First-principles data

Crystal; Case; Theory; GeF3 displacement along the outward normal at t = 24.39 fs [Å]; GeF3 displacement along the outward normal at t = 50.54 fs [Å]; GeF3 displacement along the outward normal at t = 79.96 fs [Å]; GeF3 displacement along the outward normal at t = 125.73 fs [Å]; GeF3 displacement along the outward normal at t = 184.57 fs [Å]
initially bare Ge(100), with buckled dimers (p(2×2)), then modified (added F: 15.6 per nm²); recoil ejection of GeF3 from the surface, kick along the outward normal to the group GeF3 as a whole, which has 1 Ge-Ge bond to the surface and whose Ge lies 1.12 Å below the highest atom, 1.28 nm² cell at 0 K, one trajectory after a recoil of 3.807 eV; r²SCAN molecular dynamics; 0.560; 1.06; 1.51; 2.02; 2.51